{"formula": "As1 Fe2 S2 Sb1", "sg": "P-1, no. 2", "case": "(001) slab, 10.8 Å thick film", "xc": "PBE", "remark": "doubtful: it includes the strain energy of another functional's geometry", "surface energy [J/m²]": 1.1}
{"formula": "In1 N1 P1 Sc1", "sg": "R3m, no. 160", "case": "(11-20) slab, 5.6 Å thick film", "xc": "PBEsol", "mean distance to the nearest neighbour [Å]": 2.155, "distance between the film's outermost nuclei [Å]": 4.647, "shortest distance between two atoms [Å]": 1.952}
{"formula": "Ni1 Sb2 Sn1", "sg": "R3m, no. 160", "case": "(11-20) slab, 6.3 Å thick film", "xc": "PBE", "surface energy [J/m²]": 0.3}
{"formula": "diiron phosphide (Fe₂P)", "sg": "P4/nmm, no. 129", "case": "Mn replacing Fe (Mn(Fe)) (13-fold site), 6.25% Mn-doped", "xc": "vdW-DF", "density of states within about 0.4 eV of the Fermi level [states/eV per atom]": 0.943, "spin polarisation near the Fermi level [%]": -57.08, "net spin moment of the cell [μB]": 23.55, "largest spin moment on one atom [μB]": 2.499}
{"formula": "MgZn4O5", "sg": "Cm", "case": "neutral Zn vacancy (site 3 of 4), 30-atom cell", "xc": "PBEsol", "net spin moment of the cell [μB]": 1.903, "largest spin moment on one atom [μB]": 0.223}
{"formula": "WMoS4", "sg": "Cm", "xc": "PBE+D3(BJ)", "energy of formation [eV per atom]": -1.0}
{"formula": "Ge2 Si3 Sn1", "sg": "P3m1, no. 156", "xc": "RPBE", "remark": "doubtful: it includes the strain energy of another functional's geometry", "energy of formation [eV per atom]": 0.1}
{"formula": "orthorhombic platinum silicide", "case": "(001) slab, 11.8 Å thick film", "xc": "PET-MAD-S 1.6 (machine-learned potential)", "surface energy [J/m²]": 1.6}